First-principles data

Compound  Symmetry  Functional  Remark  Result
HfAg2Cs2Se4  C222, orthorhombic  r²SCAN  -  volume 32.2 Å³ per atom
K2Na2MgZn3P4  Fmm2  GGA-PBEsol  doubtful  hole effective mass (harmonic mean over directions) 0.539 m_e